DFT results

At the r2SCAN+rVV10 level, Hf0.5Zr0.5O2:Cr (12.5 cat%) in the monoclinic P21/c phase with compensating V_O on 3.12% of sites (fully relaxed Hf14Zr14Cr4O62 supercell, one special quasi-random structure) shows an ECN(Cr) of 5.4, an average bond distance of Cr to its bonded neighbors of 1.993 Å, an ECN(Hf) of 6.5, an average bond distance of Hf to its bonded neighbors of 2.116 Å, an ECN(Zr) of 6.6 and an average bond distance of Zr to its bonded neighbors of 2.134 Å.
At the r2SCAN+rVV10 level, ZrO2:Cr (12.5 cat%) in the monoclinic P21/c phase with compensating V_O on 3.12% of sites (fully relaxed Zr28Cr4O62 supercell, one special quasi-random structure) shows an ECN(Cr) of 5.4, an average bond distance of Cr to its bonded neighbors of 1.994 Å, an ECN(Zr) of 6.6, an average bond distance of Zr to its bonded neighbors of 2.133 Å, an ECN(O) of 3.3 and an average bond distance of O to its bonded neighbors of 2.115 Å.